Crystal & Space group & Case & Method & Remark & Relaxed interlayer spacing (layers 1 and 2 from the top) [Å] & Relaxed interlayer spacing (layers 2 and 3 from the top) [Å] & Relaxed interlayer spacing (layers 3 and 4 from the top) [Å] \\
\hline
cubic nickel monoaluminide & No. 221 & self-supporting film (orientation (100), thickness 1.86 nm), 13-layer slab, Al-terminated on both sides & r2SCAN & - & 1.323 & 1.493 & 1.441 \\
Mo & Im-3m & free-standing 0.63 nm thick (100) film, 4 atomic layers, with 10.1 Cl atoms/nm² adsorbed in an ordered layer on the top face & r2SCAN & - & 1.491 & 1.661 & 1.351 \\
cubic copper & No. 225 & self-supporting film (orientation (100), thickness 1.07 nm), thickness: 6 atomic layers, adsorbate: F (ordered, top side only), coverage: 7.8 atoms/nm² & r2SCAN & - & 1.773 & 1.804 & 1.795 \\
hexagonal ruthenium & No. 194 & self-supporting film (orientation (0001), thickness 1.07 nm), 5-layer slab & r2SCAN & - & 2.056 & 2.144 & 2.144 \\
cubic rhodium metal & No. 225 & self-supporting film (orientation (110), thickness 1.75 nm), 13-layer slab & r2SCAN & magnetic here, unlike the bulk, perhaps spuriously & 1.192 & 1.403 & 1.346 \\
cubic ruthenium aluminide & No. 221 & self-supporting film (orientation (110), thickness 1.05 nm), 5-layer slab & r2SCAN & magnetic here, unlike the bulk, perhaps spuriously & 2.093 & 2.099 & 2.099 \\